Simulation summary

magnesium hexafluoroarsenate (P-1), electron transport; HSE06 with spin–orbit coupling; S at carrier concentration 1e+18 cm⁻³ and T = 300 K -476 μV/K; S at carrier concentration 1e+19 cm⁻³ and T = 300 K -281 μV/K; S at carrier concentration 1e+20 cm⁻³ and T = 300 K -112 μV/K; S at carrier concentration 1e+21 cm⁻³ and T = 300 K -25 μV/K
GeSe3Si (C2/m), hole-type charge carriers; r²SCAN with spin–orbit coupling (remark: The undoped crystal's own electrons and holes change the coefficient by 10 μV/K or more up to 10¹⁸ per cm³ at 900 K, and the second set's often at heavier doping and lower temperature too. Those values hang on the gap, and on giving electrons and holes the same relaxation time. r2SCAN usually makes a gap too narrow. HSE06 gives these bands a gap of 1.55 eV); S at carrier concentration 1e+18 cm⁻³ and T = 300 K 567 μV/K; S at carrier concentration 1e+19 cm⁻³ and T = 300 K 369 μV/K; S at carrier concentration 1e+20 cm⁻³ and T = 300 K 179 μV/K; S at carrier concentration 1e+21 cm⁻³ and T = 300 K 24 μV/K
ScRhTe (F-43m), electrons; HSE06 with spin–orbit coupling; S at carrier concentration 1e+18 cm⁻³ and T = 300 K -552 μV/K; S at carrier concentration 1e+19 cm⁻³ and T = 300 K -359 μV/K; S at carrier concentration 1e+20 cm⁻³ and T = 300 K -183 μV/K; S at carrier concentration 1e+21 cm⁻³ and T = 300 K -48 μV/K
pyrite-type platinum dibismuthide (Pa-3), electron transport; HSE06 with spin–orbit coupling; S at carrier concentration 1e+18 cm⁻³ and T = 300 K 7 μV/K; S at carrier concentration 1e+19 cm⁻³ and T = 300 K 7 μV/K; S at carrier concentration 1e+20 cm⁻³ and T = 300 K 5 μV/K; S at carrier concentration 1e+21 cm⁻³ and T = 300 K -14 μV/K
alpha-LiAlH4 (P21/c), electrons; r²SCAN with spin–orbit coupling; S at carrier concentration 1e+18 cm⁻³ and T = 300 K -533 μV/K; S at carrier concentration 1e+19 cm⁻³ and T = 300 K -337 μV/K; S at carrier concentration 1e+20 cm⁻³ and T = 300 K -167 μV/K; S at carrier concentration 1e+21 cm⁻³ and T = 300 K -63 μV/K
normal spinel dimagnesium titanate, hole-type charge carriers; HSE06 with spin–orbit coupling; S at carrier concentration 1e+18 cm⁻³ and T = 300 K 809 μV/K; S at carrier concentration 1e+19 cm⁻³ and T = 300 K 611 μV/K; S at carrier concentration 1e+20 cm⁻³ and T = 300 K 413 μV/K; S at carrier concentration 1e+21 cm⁻³ and T = 300 K 221 μV/K
LiTaO3 (Pnma), holes; HSE06 with spin–orbit coupling; S at carrier concentration 1e+18 cm⁻³ and T = 300 K 701 μV/K; S at carrier concentration 1e+19 cm⁻³ and T = 300 K 503 μV/K; S at carrier concentration 1e+20 cm⁻³ and T = 300 K 310 μV/K; S at carrier concentration 1e+21 cm⁻³ and T = 300 K 146 μV/K
H2LiNSr2 (Pnma), electron transport; r²SCAN with spin–orbit coupling; S at carrier concentration 1e+18 cm⁻³ and T = 300 K -637 μV/K; S at carrier concentration 1e+19 cm⁻³ and T = 300 K -439 μV/K; S at carrier concentration 1e+20 cm⁻³ and T = 300 K -245 μV/K; S at carrier concentration 1e+21 cm⁻³ and T = 300 K -91 μV/K